[PBE+D3(BJ)] 3R-WS2 (R3m), sheet, 3 layers (remark: doubtful): E_vac − E_CBM = 3.85 eV
[LDA] wurtzite AlSb (11-20) surface, d_slab = 10.9 Å: E_vac − E_CBM = 4.05 eV; vs measured: AlSb (zincblende, F-43m): electron affinity = 3.65 eV